Calculated properties

1. MoGeSi [No. 12]: GGA-PBEsol formation energy per atom -0.41 eV/atom
2. La4P3N [No. 221]: LDA (remark: doubtful: it includes the strain energy of another functional's geometry) formation energy per atom -1.36 eV/atom